Simulation summary

wurtzite CoO(0001) with 5.7 bridging OH per nm² (a model of cobalt's native oxide), reaction O-H* + Ru(tmm)(CO)3 → O-Ru(CO)3(tmm·H)* (Ru(tmm)(CO)3 = tricarbonyl(trimethylenemethane)ruthenium) at a full inhibitor layer of (dimethylamino)trimethylsilane (bound by SiMe3(NMe2) + H* → SiC3H9* + C2H7N; 2.8 per nm²), less one molecule per cell,, 1.40 nm² cell by r²SCAN+rVV10 => atoms-in-molecules (AIM) charge of the reacting O atom at the transition state -1.19 e, atoms-in-molecules (AIM) charge of the reacting H atom at the transition state 0.42 e, atoms-in-molecules (AIM) charge of the reacting Ru atom at the transition state 1.06 e, atoms-in-molecules (AIM) charge of the reacting C atom at the transition state -0.19 e
Si(100)-(2×1), with one H on each dimer atom, reaction Si-H* + Mo(NtBu)2(NMe2)2 → Si-NMe2* + MoH(NtBu)2(NMe2) (Mo(NtBu)2(NMe2)2 = bis(tert-butylimido)bis(dimethylamido)molybdenum), 2.36 nm² cell, gas at 10 Pa by transition-state theory on HSE06-D3(BJ)//r²SCAN+rVV10 (remark: r2SCAN+rVV10 missed its lab check on sticking probabilities; a lower path may exist; with estimated vibrations) => decadic logarithm of the rate coefficient in s⁻¹ for reaction out of the adsorbed state at 250 °C 4.7
clean Ru(0001), reaction C8H10N* + H2O → PhNMe2 + OH* at a full inhibitor layer of N,N-dimethylaniline (bound by PhNMe2 → C8H10N* + ½ H2; 1.9 per nm²), 1.57 nm² surface unit cell, gas-phase pressure of 10 Pa by transition-state theory on optB88-vdW//r²SCAN+rVV10 (remark: r2SCAN+rVV10 missed its lab check on layers' densities and losses) => −kB d ln k_des/d(1/T) of the gaseous product at 250 °C 1.57 eV, log10(k_des/s⁻¹) of the gaseous product at 250 °C 5.7
hydroxylated m-ZrO2(-111) with 4.5 × 10¹⁴ bridging OH/cm², reaction O-H* + Ru(C6H6)(chd) → O-Ru(C6H6)(chd·H)* (Ru(C6H6)(chd) = (benzene)(1,3-cyclohexadiene)ruthenium), 1.33 nm² surface unit cell by HSE06-D3(BJ)//r²SCAN+rVV10 (remark: r2SCAN+rVV10 missed its lab check on barriers; a lower path may exist; the saddle may be that of another motion) => barrier height measured from the adsorbed state 1.26 eV, ΔETS (vs. separated reactants) 0.06 eV
clean Mo(110), reaction MoCl5 → MoCl4* + Cl* at a full inhibitor layer of butyltrihydroxysilane (bound by Si(nBu)(OH)3 → SiC4H11O3* + ½ H2; 5.2 per nm²), 1.54 nm² surface unit cell by r²SCAN+rVV10 (remark: not checked against measurements; includes a rearrangement of the surface; the inhibitors move aside, over an unknown barrier; the reference layer relaxed to a lower form; the top may be a constrained point on the way into the layer) => ΔETS (vs. separated reactants) 1.20 eV
clean (100) surface of TiN, reaction Mo(cht)(CO)3 → C10H7MoO3* + H* (by C-H scission, on the surface's metal atoms; Mo(cht)(CO)3 = tricarbonyl(cycloheptatriene)molybdenum) at a full inhibitor layer of trimethoxy(propyl)silane (bound by Si(nPr)(OMe)3 → SiC5H13O2* + CH3O*; 1.7 per nm²), 1.78 nm² surface unit cell by optB88-vdW//r²SCAN+rVV10 (remark: not checked against measurements; an unconfirmed saddle) => ΔETS (vs. separated reactants) 0.92 eV, barrier height measured from the adsorbed state 1.93 eV, ETS(inhibited) − ETS(uninhibited), each at its best site 1.38 eV
amorphous HfO2 surface with an OH density of 6.7 nm⁻², reaction [C6H5O3P]H* + Hf(NMe2)4 → [C6H5O3P]Hf(NMe2)3* + HNMe2 (Hf(NMe2)4 = tetrakis(dimethylamido)hafnium) at a full inhibitor layer of phenylphosphonic acid (bound by PhPO3H2 + OH* → PC6H5O3* + H* + H2O; 3.3 per nm²), less one molecule per cell,, 1.19 nm² surface unit cell by HSE06-D3(BJ)//r²SCAN+rVV10 (remark: not checked against measurements; one patch of a glass that a learned potential made; the reference layer relaxed to a lower form) => reaction energy with the products still adsorbed, referenced to the separated reactants -2.04 eV, reaction energy from the separated reactants to the separated products -1.99 eV
clean W(110), bis(acetylacetonato)dioxomolybdenum adsorbed on a full inhibitor layer of acetic acid (bound by AcOH → C2H3O2* + ½ H2; 7.4 per nm²), less one molecule per cell,, 1.48 nm² surface unit cell, gas-phase pressure of 10 Pa by transition-state theory on optB88-vdW//r²SCAN+rVV10 (remark: not checked against measurements; with estimated vibrations) => lg θeq for molecular adsorption at 250 °C, with no reactions considered -6.5